formula & case & method & remark & energy of the segregated solute minus that of the solute on a substitutional site in bulk Cu [eV] \\
\hline
Pd at the Σ17(410)[001] STGB in fcc Cu & solute on the Cu site 2.2 Å away from the interface plane, boundary area of 0.79 nm² per solute atom & DFT (r2SCAN) & this method missed its lab check & -0.08 \\